| Compound | Symmetry | System | Theory | Remark | Result |
|---|---|---|---|---|---|
| c-Si | - | (Se_Si–Pt_Si) defect complex, charge +1, spin 1/2, about C1 symmetry, nucleus: Se with 3 Si at 2.43 Å and 1 Pt at 2.52 Å, part of the defect, 2.52 Å from the atom with the most spin | PBEsol on HSE06 geometries | sensitive to the k-mesh | net spin within the atom's Voronoi cell 0.024 electrons |
| monoclinic HfO₂ | P2₁/c, No. 14 | (N_O–In_Hf) defect complex, charge +3, spin 1/2, on the O site with 3 Hf at a mean 2.08 Å, about C1 symmetry, nucleus: Hf with 6 O at 2.06 to 2.16 Å and 1 N at 2.43 Å, 2.43 Å from the atom with the most spin | hybrid DFT (HSE06) | - | net spin within the atom's Voronoi cell -0.005 electrons; p-orbital spin population in the atom's PAW sphere -0.001 electrons; d contribution to the site's PAW-sphere spin magnetisation -0.004 electrons |
| 4H-SiC | P63mc | Si on C's site next to interstitial O, 4H polytype, charge +1, spin 1/2, on the quasi-cubic site of C, about C1 symmetry, nucleus: Si with 4 C at 1.87 to 1.89 Å, 4.63 Å from the atom with the most spin | PBEsol on HSE06 geometries | this charge is never the stable one | net spin within the atom's Voronoi cell 0.045 electrons |
| diamond-cubic Ge | - | (Oᵢ–N_Ge) defect complex, at the measured lattice, charge 0, spin 1/2, about C1 symmetry, nucleus: Ge with 3 Ge at 2.45 Å, with the most spin | DD-PBE0 on HSE06 geometries | - | net spin within the atom's Voronoi cell 0.399 electrons |